crystal & symmetry & system & theory & remark & result \\
\hline
HCO* → CO* + H* on the Al-terminated Al$_3$Ta(110) surface & - & - & optB88-vdW//rev-vdW-DF2 & not checked against measurements & reaction energy for separately adsorbed reactants and products 0.37 eV \\
amorphous SiOCN network in which 11% of the atoms are hydrogen (simulation cell Si$_{40}$O$_{40}$N$_{18}$C$_{10}$H$_{14}$) & - & one CO molecule, most favorable site in one cell, center to nearest glass atom 3.09 Å before insertion, shortest contact after insertion 2.60 Å for C–H & r2SCAN on r2SCAN+rVV10 geometries & not checked against measurements; the glass is a bond-switching model; for the intact gas, which may also react with the glass & incorporation energy relative to the isolated gas species (negative if bound) -0.06 eV \\
free-standing (0001) film of 4 cation layers cut from hexagonal (P-3m1) La2O3 & - & indices based on a 3.9 × 3.9 × 6.1 Å unit cell, 2×2 supercell, coverage of 5 H$_2$O per 53 Å² on each side & r2SCAN+rVV10 & not checked against measurements; the film left that phase as it relaxed, and what it became depends on the search; the phase may yet survive in DFT & ⟨d$_M$–O⟩ for surface μ_4-O 2.50 Å; mean QTAIM charge of surface O with 4 nearest-neighbour cations -1.37 e; mean cation–OH bond distance for 2-fold coordinated OH at the surface 2.52 Å; mean Bader charge of surface μ_2-OH -0.76 e; mean cation–OH bond distance for 3-fold coordinated OH at the surface 2.50 Å; mean Bader charge of surface μ_3-OH -0.74 e \\
low-cristobalite SiO$_2$ (101) facet terminated by single silanols at 4.9/nm² & - & Mo atom (in ClH3MoO3; bonded to 3 O and Cl, and to 2 O of the surface) of the adsorbed product of the step O-MoCl2(OH)2* + H2O → O-MoCl(OH)3* + HCl (earlier: MoCl5 binds at O-H and loses Cl as HCl, then H2O replaces the grafted group's Cl with OH, releasing HCl (twice)), adsorbed at an areal density of 0.61/nm² & HSE06 ΔSCF on r2SCAN+rVV10 geometries & its lab check passed, but had no case like this; its calibration, in a metal, may not carry over; the product may have lower forms; about the mean of a spin-split line; functionals disagree widely; less sure for a transition metal in a compound & Mo 3d5/2 XPS peak position on a binding-energy scale zeroed at the adsorbate-free surface's vacuum level and calibrated with one measured line 238.83 eV \\
gas-phase reaction ZnMe(NHiPr) → ZnMe + NHiPr & - & - & PBE0-D3(BJ) & not checked against measurements & bond dissociation enthalpy, ΔH_298 310.8 kJ mol⁻¹; reaction entropy change at 298 K, 1 bar 154 J/(mol K) \\
C segregant at the coincidence interface between Ir(111) and β-Si$_3$N$_4$(0001) & - & on the most strongly compressed Ir site, 1.60 nm²/solute, 25:3 matched surface cells, rotated 30°, Si$_3$N$_4$ strained by 3.2%/3.2% & r²SCAN & not checked against measurements; an idealized interface, with no sites tried inside the Si3N4; the solute relaxes over 1 Å off that site & E$_{seg}$ vs. interstitial solute in bulk Ir (E$_{seg}$ < 0: segregation favored) -0.97 eV \\
Si(100)-(2×1), with one F on each dimer atom & - & etch step (*Ge)SiF3 + *Ge-F → *Ge + *Ge + SiF4(g) (SiF4 leaving, with a neighbour's F; once the site has reacted with 2 F2; Ge in place of two of the site's Si neighbours), 1.18 nm² cell & HSE06-D3(BJ)//r2SCAN+rVV10 & not checked against measurements & energy change of the surface reaction up to the adsorbed products, without desorption -0.57 eV \\
Ir/o-Hf$_{0.5}$Zr$_{0.5}$O$_2$/Ir stack in short circuit ((001)-oriented Pca2_1 film, (111)-oriented metal) & - & 8 cation planes thick, ordered alloy, fcc Ir strained to fit the film, abrupt single-domain model, polarization counted from cubic fluorite, at the interface that the polarization points toward & r2SCAN+rVV10 & not checked against measurements; the electrode is strained by up to 6.7%; the film reconstructed here & areal number density of film O to electrode Ir contacts 5.0 per nm²; shortest O(film)–Ir(electrode) distance 2.12 Å; average O(film)–Ir(electrode) bond length 2.14 Å; areal number density of film Zr to electrode Ir contacts 15.1 per nm²; shortest Zr(film)–Ir(electrode) distance 2.72 Å; average Zr(film)–Ir(electrode) bond length 3.27 Å \\
gaseous Pt(tfac)2 & - & tfac: trifluoroacetylacetonato & ωB97M-V//PBE0-D3(BJ) & - & ground-state spin multiplicity 1 \\
amorphous sp² network of BN & - & reaction B-N + H2 → B-H + H-N of one molecule with one B-N bond, a single typical 1.45 Å bond between the attacked B (bound to 3 N) and the leaving N (bound to 3 B, angles to the bond 116° and 130°) & r2SCAN on r2SCAN+rVV10 geometries & barely checked against measurements; the glass is a bond-switching model; probably about 0.2 eV too low, to judge by coupled cluster on molecules; the attacked bond doesn't fully break & energy of the transition state with respect to the separated reactants (free molecule and glass) 2.05 eV; ΔE‡ relative to the molecule's lowest minimum beside the bond 0.66 eV \\
gaseous ZrI2 & - & name: zirconium diiodide & ωB97M-V without VV10//ωB97X-D3(BJ) & - & permanent electric dipole moment 1.31 D \\
4H-SiC & P63mc & interstitial Fe, net spin 2 μB at charge +2 and 3 μB at charge +1, in a metastable form at charge +2 & r²SCAN & a lower electronic state was found; such values missed their lab check & luminescence band width at 0 K for capture of an electron by the defect with charge +2 0.36 eV \\